DFT results

According to LC-ωPBE-D3(BJ)/SMD//B3LYP-D4, Si–C bond cleavage by HF in the low-k organosilicate cluster model Si(OH)3-CH3 in aqueous solution (2 further explicit waters, etchant at 1 mol/L, associative path) (remark: this method missed its lab check) has a free energy of activation ΔG_act (25 °C, max. rise from reactants or any prior minimum) of 173.7 kJ mol⁻¹ and a log10(k_Eyring/s⁻¹) per bond at 25 °C with 1 mol/L etchant of -17.6. According to ωB97M-V/C-PCM//B3LYP-D4, Si-O bond breaking by H3PO4(aq) in SiO2 modeled as a Si(OH)2F-OSi(OH)3 cluster (no further explicit waters, etchant at 1 mol/L, associative path) (remark: this method missed its lab check) has a free energy of activation ΔG_act (25 °C, max. rise from reactants or any prior minimum) of 60.1 kJ mol⁻¹ and a log10(k_Eyring/s⁻¹) per bond at 25 °C with 1 mol/L etchant of 2.3. According to LC-ωPBE-D3(BJ)/SMD//B3LYP-D4, the aqueous cleavage of the Si-Ge bond of Si(GeH3)2(OH)-GeH3 (a cluster model of SiGe) by acid hydrolysis with H3O⁺ (3 further explicit waters, etchant at 1 mol/L, an alternative to the lowest path found, associative path) (remark: this method missed its lab check; probably too high, as the hydronium must stay beside the bond; ωB97M-V's barriers for Ge and SiGe are far above those from measured etch rates) has a free energy of activation ΔG_act (25 °C, max. rise from reactants or any prior minimum) of 162.1 kJ mol⁻¹. According to ωB97M-V/SMD//B3LYP-D4, the splitting of SiH(GeH3)2-GeH3 (model cluster for SiGe) at its Si–Ge bond by the HF2⁻ anion together with the NH4⁺ cation in aqueous medium (3 further explicit waters, etchant at 1 mol/L, its parts already together, associative path) (remark: this method missed its lab check; ωB97M-V's barriers for Ge and SiGe are far above those from measured etch rates) has a free energy of activation ΔG_act (25 °C, max. rise from reactants or any prior minimum) of 95.8 kJ mol⁻¹ and a log10 of the pseudo-first-order Eyring rate constant per bond in s⁻¹ at 25 °C and 1 mol/L preassociated etchant of -4.0. According to ωB97M-V/SMD//B3LYP-D4, the aqueous cleavage of the Si-Si bond of SiF2-Si on an edge of a ten-atom cage cut from silicon and capped with H, as on a (100) face (a cluster model of silicon) by acid hydrolysis with H3O⁺ (3 further explicit waters, etchant at 1 mol/L, associative path) (remark: this method missed its lab check; rough, as its top isn't a saddle; probably too high, as the hydronium must stay beside the bond) has a free energy of activation ΔG_act (25 °C, max. rise from reactants or any prior minimum) of 131.5 kJ mol⁻¹, a log10(k_Eyring/s⁻¹) per bond at 25 °C with 1 mol/L etchant of -10.3 and a log10 k_Eyring (second order, per bond, k in L mol⁻¹ s⁻¹, dilute limit, 25 °C) of -10.3. At the ωB97M-V/SMD//B3LYP-D4 level, the aqueous cleavage of the Si-N bond of Si(SiH3)3-NHSiH3 (a cluster model of silicon-rich nitride) by acid hydrolysis with H3O⁺ (3 further explicit waters, etchant at 1 mol/L, associative path) (remark: this method missed its lab check; rough, as its top isn't a saddle; ωB97M-V's Si-N barriers are far below those from measured etch rates) shows a free energy of activation ΔG_act (25 °C, max. rise from reactants or any prior minimum) of 39.7 kJ mol⁻¹, a log10(k_Eyring/s⁻¹) per bond at 25 °C with 1 mol/L etchant of 5.8 and a log10 k_Eyring (second order, per bond, k in L mol⁻¹ s⁻¹, dilute limit, 25 °C) of 5.8. At the r2SCAN-D4/SMD//B3LYP-D4 level, Ge–Si bond scission in aqueous GeH(SiH3)2-SiH3, a molecular model of SiGe, by H2O with the aid of NH3 (3 further explicit waters, etchant at 1 mol/L, an alternative to the lowest path found, direct path with no adduct) (remark: this method missed its lab check; ωB97M-V's barriers for Ge and SiGe are far above those from measured etch rates) shows a free energy of activation ΔG_act (25 °C, max. rise from reactants or any prior minimum) of 167.4 kJ mol⁻¹. At the r2SCAN-D4/SMD//B3LYP-D4 level, the wet-etch scission of the Si-Si bond SiH(OH)-SiH2 within the amorphous-silicon model ring SiH(OH)(SiH2)5 by HF2⁻ (3 further explicit waters, etchant at 1 mol/L, associative path) (remark: this method missed its lab check) shows a free energy of activation ΔG_act (25 °C, max. rise from reactants or any prior minimum) of 52.0 kJ mol⁻¹ and a log10(k_Eyring/s⁻¹) per bond at 25 °C with 1 mol/L etchant of 3.7.